[PBEsol+DMFT] Mn2CoIn (F-43m), +3.6% biaxial strain in the (001) plane: calculated E_gap = 0.00 eV
[DFT-HSE06] VAu4 (C2/m), +1.2% shear strain between [010] and [100]: calculated E_gap = 0.00 eV
[DFT-PBEsol] NiMnCeGe₂ (I4̄m2): largest local spin magnetic moment μ_spin = 2.927 μ_B
[WC] Ga₂CuHf₆ (P6̄2m): calculated E_gap = 0.00 eV
[PET-OMat-S (machine-learned potential)] GaRhZr₄ (P4/mcc): elastic constant C44 = 35.65 GPa, Hill-averaged Poisson ratio = 0.381, vL (polycrystal) = 4.423 km s⁻¹, transverse wave speed cT in a polycrystalline solid = 1.939 km s⁻¹, Debye temperature ΘD from the average sound velocity = 239.0 K
[PET-OMat-S (machine-learned potential)] orthorhombic CsPbBr3 (Pnma): ΔE relative to Pm3̄m = -19.78 meV/atom
[rev-vdW-DF2] LiTaO₃ (lithium metatantalate) (Pnma), pressure: 12 GPa: calculated Eg (direct) = 3.244 eV; vs observed: LiTaO3 (R3c) at ambient pressure: smallest direct gap 4.9 eV (298 K)
[r2SCAN+rVV10] GeH₂ClI (Pna2₁): volume per atom = 23.4 Å^3/atom